Task: estimate the r²SCAN+rVV10 result for CsK2IBr4 (C2/c).
Answer: per-atom electron population of the occupied Br(4p) states 5.6 and Br 4p-band center vs. VBM (occupied states) -1.48 eV

Task: estimate the r2SCAN result for intermetallic ZrTaFeRu (P4mm).
Answer: per-atom electron population of the occupied Ru(4d) states 7.3 and centroid of the occupied Ru 4d PDOS (E_F = 0) -3.04 eV

Q: What does r2SCAN give for Ni7Sn2SiP2 (I4/mmm)?
A: The per-atom electron population of the occupied Si(3p) states is 3.1, the centroid of the occupied Si 3p PDOS (E_F = 0) is -5.06 eV, the per-atom electron population of the occupied P(3p) states is 3.7 and the centroid of the occupied P 3p PDOS (E_F = 0) is -4.26 eV.

Task: estimate the r2SCAN result for intermetallic Na2Sr6Rh (Fm-3m).
Answer: per-atom electron population of the occupied Rh(4d) states 9.2 and centroid of the occupied Rh 4d PDOS (E_F = 0) -1.95 eV

Task: estimate the r2SCAN result for Li4Sc3InS8 (R-3m).
Answer: per-atom electron population of the occupied Sc(3d) states 1.6, per-atom electron population of the occupied In(5s) states 0.9, In 5s-band center vs. VBM (occupied states) -6.25 eV, per-atom electron population of the occupied In(5p) states 1.6, per-atom electron population of the occupied S(3p) states 5.0 and S 3p-band center vs. VBM (occupied states) -1.96 eV

Task: estimate the r2SCAN result for zirconium nickel silicide (Zr6NiSi2) (P-62m).
Answer: per-atom electron population of the occupied Zr(4d) states 3.1, centroid of the occupied Zr 4d PDOS (E_F = 0) -1.56 eV, per-atom electron population of the occupied Ni(3d) states 8.7, centroid of the occupied Ni 3d PDOS (E_F = 0) -2.58 eV, per-atom electron population of the occupied Si(3p) states 3.1 and centroid of the occupied Si 3p PDOS (E_F = 0) -2.50 eV

Q: What does r2SCAN give for Rh2S3 (R-3c)?
A: The per-atom electron population of the occupied Rh(4d) states is 7.8, the Rh 4d-band center vs. VBM (occupied states) is -2.93 eV, the per-atom electron population of the occupied S(3p) states is 4.4 and the S 3p-band center vs. VBM (occupied states) is -4.04 eV.

Task: estimate the r2SCAN result for lanthanum rhodium indium germanide (La3Rh2In3Ge) (P-62m).
Answer: per-atom electron population of the occupied In(5s) states 1.2, centroid of the occupied In 5s PDOS (E_F = 0) -5.50 eV, per-atom electron population of the occupied In(5p) states 1.8, centroid of the occupied In 5p PDOS (E_F = 0) -2.48 eV, per-atom electron population of the occupied Ge(4s) states 1.3 and centroid of the occupied Ge 4s PDOS (E_F = 0) -8.65 eV

Q: What does r²SCAN+U give for copper rhodium oxide (CuRh2O4) (Fd-3m)?
A: The per-atom electron population of the occupied Cu(3d) states is 9.6, the centroid of the occupied Cu 3d PDOS (E_F = 0) is -1.90 eV, the per-atom electron population of the occupied Rh(4d) states is 7.2, the centroid of the occupied Rh 4d PDOS (E_F = 0) is -2.69 eV, the per-atom electron population of the occupied O(2p) states is 4.9 and the centroid of the occupied O 2p PDOS (E_F = 0) is -4.89 eV.

Q: What does r2SCAN give for Ba2Au6GaBi (C2/m)?
A: The per-atom electron population of the occupied Ga(4p) states is 2.7, the centroid of the occupied Ga 4p PDOS (E_F = 0) is -3.35 eV, the per-atom electron population of the occupied Bi(6s) states is 1.9, the centroid of the occupied Bi 6s PDOS (E_F = 0) is -11.11 eV, the per-atom electron population of the occupied Bi(6p) states is 3.9 and the centroid of the occupied Bi 6p PDOS (E_F = 0) is -2.97 eV.

Task: estimate the r2SCAN result for intermetallic Hf2TiCu2Zn5 (P4/mbm).
Answer: per-atom electron population of the occupied Hf(5d) states 3.7, centroid of the occupied Hf 5d PDOS (E_F = 0) -2.29 eV, per-atom electron population of the occupied Ti(3d) states 3.2, centroid of the occupied Ti 3d PDOS (E_F = 0) -1.48 eV, per-atom electron population of the occupied Cu(3d) states 9.7 and centroid of the occupied Cu 3d PDOS (E_F = 0) -3.97 eV

Task: estimate the r2SCAN result for intermetallic LaMgAuGa2 (Imm2).
Answer: per-atom electron population of the occupied La(5d) states 2.2, centroid of the occupied La 5d PDOS (E_F = 0) -2.20 eV, per-atom electron population of the occupied La(4f) states 0.2, centroid of the occupied La 4f PDOS (E_F = 0) -1.62 eV, per-atom electron population of the occupied Au(5d) states 9.6 and centroid of the occupied Au 5d PDOS (E_F = 0) -5.15 eV

Q: What does r2SCAN give for thallium palladium fluoride (Tl2PdF8) (C2/m)?
A: The per-atom electron population of the occupied Tl(6s) states is 0.7, the Tl 6s-band center vs. VBM (occupied states) is -6.69 eV, the per-atom electron population of the occupied Tl(6p) states is 0.5, the Tl 6p-band center vs. VBM (occupied states) is -4.67 eV, the per-atom electron population of the occupied Pd(4d) states is 8.2 and the Pd 4d-band center vs. VBM (occupied states) is -1.70 eV.

Task: estimate the r2SCAN result for intermetallic VCu6Zn5 (Cmmm).
Answer: per-atom electron population of the occupied V(3d) states 4.1, centroid of the occupied V 3d PDOS (E_F = 0) -1.71 eV, per-atom electron population of the occupied Cu(3d) states 9.8, centroid of the occupied Cu 3d PDOS (E_F = 0) -3.45 eV, per-atom electron population of the occupied Zn(3d) states 10 and centroid of the occupied Zn 3d PDOS (E_F = 0) -7.72 eV

Q: What does r2SCAN give for intermetallic FeNi5Pd6 (P2/m)?
A: The per-atom electron population of the occupied Fe(3d) states is 6.4, the centroid of the occupied Fe 3d PDOS (E_F = 0) is -3.88 eV, the per-atom electron population of the occupied Ni(3d) states is 8.7, the centroid of the occupied Ni 3d PDOS (E_F = 0) is -1.95 eV, the per-atom electron population of the occupied Pd(4d) states is 9.3 and the centroid of the occupied Pd 4d PDOS (E_F = 0) is -3.32 eV.

Task: estimate the r²SCAN+rVV10 result for TlH2I4 (P1).
Answer: per-atom electron population of the occupied Tl(6s) states 1.6, Tl 6s-band center vs. VBM (occupied states) -4.72 eV, per-atom electron population of the occupied Tl(6p) states 1.3, per-atom electron population of the occupied H(1s) states 0.6, H 1s-band center vs. VBM (occupied states) -4.71 eV and per-atom electron population of the occupied I(5p) states 5.2